Computed values

* Na5VO4F2 (Amm2): r2SCAN shifted to the HSE06 gap long-wavelength refractive index 1.60, electronic part of the relative permittivity (ε<sub>el</sub>) 2.57, n at 589 nm 1.63, long-wavelength refractive-index anisotropy 0.023, Δn at 589 nm 0.026, Abbe value 33
* B2 K2 Se7 (C2/c): r2SCAN+rVV10 shifted to the HSE06 gap long-wavelength refractive index 2.30, electronic part of the relative permittivity (ε<sub>el</sub>) 5.30, n at 589 nm 2.45, long-wavelength refractive-index anisotropy 0.426, Δn at 589 nm 0.566, Abbe value 9.9
* Al2VO5 (Cmcm): r2SCAN+U shifted to the HSE06 gap long-wavelength refractive index 1.97, electronic part of the relative permittivity (ε<sub>el</sub>) 3.87, n at 589 nm 2.04, long-wavelength refractive-index anisotropy 0.048, Δn at 589 nm 0.066, threshold energy for direct absorption of 1 per micrometer 2.43 eV
* NiSc6Br10 (P-1): r2SCAN+rVV10 shifted to the HSE06 gap long-wavelength refractive index 2.66, electronic part of the relative permittivity (ε<sub>el</sub>) 7.06, n at 589 nm 1.98, long-wavelength refractive-index anisotropy 0.086, Δn at 589 nm 0.285, threshold energy for direct absorption of 1 per micrometer 1.22 eV
* N1 Nb1 O1 (C2/m): r2SCAN shifted to the HSE06 gap long-wavelength refractive index 2.72, electronic part of the relative permittivity (ε<sub>el</sub>) 7.39, n at 589 nm 2.94, long-wavelength refractive-index anisotropy 0.508, Δn at 589 nm 0.690, Abbe value 8.9
* B4 Cu1 Li6 O10 (P-1): r2SCAN shifted to the HSE06 gap long-wavelength refractive index 1.59, electronic part of the relative permittivity (ε<sub>el</sub>) 2.53, n at 589 nm 1.60, long-wavelength refractive-index anisotropy 0.139, Δn at 589 nm 0.149, Abbe value 58
* Ba3CaTe4 (P2/c): r2SCAN+rVV10 shifted to the HSE06 gap long-wavelength refractive index 2.36, electronic part of the relative permittivity (ε<sub>el</sub>) 5.58, n at 589 nm 2.57, long-wavelength refractive-index anisotropy 0.004, Δn at 589 nm 0.009, threshold energy for direct absorption of 1 per micrometer 2.69 eV
* Hg2 Ir1 Li2 O6 (C2/m): r2SCAN shifted to the HSE06 gap long-wavelength refractive index 2.78, electronic part of the relative permittivity (ε<sub>el</sub>) 7.71, n at 589 nm 2.15, long-wavelength refractive-index anisotropy 0.957, Δn at 589 nm 1.094, threshold energy for direct absorption of 1 per micrometer 1.43 eV